Computed values

C6H6INO [P2_1] | r2SCAN+D3(BJ) | wavenumber of the lowest-lying optical phonon at the Brillouin zone centre (negative if imaginary) 27.23 cm-1 | mean high-frequency relative permittivity 3.085 | static refractive index n(0) averaged over directions 1.756
GaTiBr6 [R-3] | GGA-PBEsol | wavenumber of the lowest-lying optical phonon at the Brillouin zone centre (negative if imaginary) 52.33 cm-1
Au2RuMg3 [P4/mmm] | GGA-PBEsol | wavenumber of the lowest-lying optical phonon at the Brillouin zone centre (negative if imaginary) 72.77 cm-1
VCuRb2Cl6 [P-3m1] | MACE-MPA-0 (machine-learned potential) | wavenumber of the lowest-lying optical phonon at the Brillouin zone centre (negative if imaginary) 16.21 cm-1
Ag2Pt3Ti [Cmmm] | EAM (force field) (remark: doubtful: it relaxed to a cell whose proportions differ from the given one's by over 8%) | wavenumber of the lowest-lying optical phonon at the Brillouin zone centre (negative if imaginary) 84.83 cm-1
PtCo8 [I4/mmm] | GGA-PBEsol | wavenumber of the lowest-lying optical phonon at the Brillouin zone centre (negative if imaginary) 127.5 cm-1
Ni2PdPt2Co5 [P4/mmm] | EAM (force field) | wavenumber of the lowest-lying optical phonon at the Brillouin zone centre (negative if imaginary) 51.55 cm-1
Tl2TeCl4Br2 [I4/mmm] | GGA-PBEsol | wavenumber of the lowest-lying optical phonon at the Brillouin zone centre (negative if imaginary) -51.72 cm-1 | mean high-frequency relative permittivity 4.973 | static refractive index n(0) averaged over directions 2.230
C2F6Br5SeTa [Cmc21] | PET-MAD-S 1.6+D3(BJ) (machine-learned potential) | wavenumber of the lowest-lying optical phonon at the Brillouin zone centre (negative if imaginary) -26.25 cm-1
C6H3Cl2NO2 [P21/m], at 2 GPa | PET-OMat-S+D3(BJ) (machine-learned potential) | wavenumber of the lowest-lying optical phonon at the Brillouin zone centre (negative if imaginary) 40.80 cm-1
CrMn2Si [I4/mmm] | GGA-PBEsol (remark: doubtful) | wavenumber of the lowest-lying optical phonon at the Brillouin zone centre (negative if imaginary) 109.8 cm-1
La2Ag3Al4Ge [P-4m2] | PET-OMat-S (machine-learned potential) | wavenumber of the lowest-lying optical phonon at the Brillouin zone centre (negative if imaginary) 28.75 cm-1
ordered TiGa0.5Al1.5 [R-3m] | HSE03 | wavenumber of the lowest-lying optical phonon at the Brillouin zone centre (negative if imaginary) 77.77 cm-1
Mn2NiS4 [C2/m] | PET-OMat-S (machine-learned potential) (remark: not the ground state) | wavenumber of the lowest-lying optical phonon at the Brillouin zone centre (negative if imaginary) 116.2 cm-1
HgAg3Se2 [R32] | SevenNet-l3i5 (machine-learned potential) (remark: doubtful: it relaxed to a cell whose proportions differ from the given one's by over 8%) | wavenumber of the lowest-lying optical phonon at the Brillouin zone centre (negative if imaginary) 30.01 cm-1
GaCoFe [P6_3/mmc] | MACE-MPA-0 (machine-learned potential) | wavenumber of the lowest-lying optical phonon at the Brillouin zone centre (negative if imaginary) -113.9 cm-1
Cr6RuPd [Pm-3] | MACE-MPA-0 (machine-learned potential) | wavenumber of the lowest-lying optical phonon at the Brillouin zone centre (negative if imaginary) 73.18 cm-1
V5W3 [P4/mmm] | PET-OMAD-S (machine-learned potential) | wavenumber of the lowest-lying optical phonon at the Brillouin zone centre (negative if imaginary) 44.62 cm-1
CaBaPH [P6_3mc] | optB88-vdW | wavenumber of the lowest-lying optical phonon at the Brillouin zone centre (negative if imaginary) 59.76 cm-1
Al2Ca3O6 [I4/mmm] | GGA-PBEsol | wavenumber of the lowest-lying optical phonon at the Brillouin zone centre (negative if imaginary) 124.5 cm-1 | mean high-frequency relative permittivity 3.687 | static refractive index n(0) averaged over directions 1.920 | birefringence Δn (ne − no) 0.031; vs experiment: Al2Ca3O6 (phase not stated): refractive index 1.71 (at 589 nm, cubic)
CuCo2Zr2 [C2/c] | GGA-PBEsol | wavenumber of the lowest-lying optical phonon at the Brillouin zone centre (negative if imaginary) 95.56 cm-1
Zn4PbS3Se2 [C2/m] | PET-OMAD-S (machine-learned potential) | wavenumber of the lowest-lying optical phonon at the Brillouin zone centre (negative if imaginary) -44.81 cm-1
Al4Mn [I4/m] | PET-OMat-S (machine-learned potential) | wavenumber of the lowest-lying optical phonon at the Brillouin zone centre (negative if imaginary) 190.1 cm-1
C5H8N4O4 [Cc], at 6 GPa | r2SCAN+D3(BJ) | wavenumber of the lowest-lying optical phonon at the Brillouin zone centre (negative if imaginary) 76.50 cm-1
AlCu2Ca [P6_3/mmc] | PET-OMAD-S (machine-learned potential) | wavenumber of the lowest-lying optical phonon at the Brillouin zone centre (negative if imaginary) 52.97 cm-1
C6H7NO3 [P2_1/m], at 3 GPa | r2SCAN+D3(BJ) | wavenumber of the lowest-lying optical phonon at the Brillouin zone centre (negative if imaginary) 33.47 cm-1
TiFeO3 [R-3c] | MACE-MPA-0 (machine-learned potential) (remark: not the ground state; doubtful: it relaxed to a cell whose proportions differ from the given one's by over 8%) | wavenumber of the lowest-lying optical phonon at the Brillouin zone centre (negative if imaginary) -319.4 cm-1
Zn2AgCu3Si2Se8 [C2] | PET-OMAD-S (machine-learned potential) | wavenumber of the lowest-lying optical phonon at the Brillouin zone centre (negative if imaginary) 36.44 cm-1
VZrHf4N4 [Cm] | MACE-MPA-0 (machine-learned potential) | wavenumber of the lowest-lying optical phonon at the Brillouin zone centre (negative if imaginary) 84.49 cm-1
Cd5OS4 [I-4m2] | MACE-MPA-0 (machine-learned potential) | wavenumber of the lowest-lying optical phonon at the Brillouin zone centre (negative if imaginary) 35.38 cm-1
Ru3Ir2Ni2 [R-3m] | MACE-MPA-0 (machine-learned potential) | wavenumber of the lowest-lying optical phonon at the Brillouin zone centre (negative if imaginary) 50.29 cm-1
CuMoTi2 [Fm-3m] | PET-OMat-S (machine-learned potential) | wavenumber of the lowest-lying optical phonon at the Brillouin zone centre (negative if imaginary) 179.4 cm-1